crystal	symmetry	case	method	remark	isotropic HFCC of ²⁹Si [MHz]	axial spin-dipolar term b of the ²⁹Si A-tensor (A∥ = a<sub>iso</sub> + 2b) [MHz]
diamond cubic Si	Fd-3m	interstitial Fe, charge +1, spin 3/2, about C3v symmetry, nucleus: Si with 4 Si at 2.35 to 2.36 Å, 4.53 Å from the atom with the most spin, mean of 3 alike	PBEsol on HSE06 geometries	the isotropic part lacks core polarization	-1.84	-0.36
beta-Si<sub>3</sub>N<sub>4</sub>	P6<sub>3</sub>/m	complex of substitutional O on the N site and substitutional P on the Si site (ON–PSi), charge +1, spin 1/2, on the N site with 3 Si at a mean 1.73 Å, about Cs symmetry, nucleus: Si with 4 N at 1.71 to 1.79 Å, 2.76 Å from the atom with the most spin, mean of 2 alike	r2SCAN on HSE06 geometries	this charge is never the stable one; the isotropic part lacks core polarization	-5.12	-1.39
sinoite (Si<sub>2</sub>N<sub>2</sub>O)	-	oxygen–silicon divacancy (VO–VSi), charge -1, spin 1/2, about C1 symmetry, nucleus: Si with 1 O at 1.64 Å and 3 N at 1.69 to 1.76 Å, 1.69 Å from the atom with the most spin	r2SCAN on HSE06 geometries	the isotropic part lacks core polarization	32.9	-2.09
alpha-quartz SiO2	P3221	interstitial O next to interstitial O, charge -1, spin 1/2, about C1 symmetry, nucleus: Si with 5 O at 1.63 to 2.03 Å, 2.03 Å from the atom with the most spin	HSE06 hybrid DFT	the isotropic part lacks core polarization	4.67	-0.88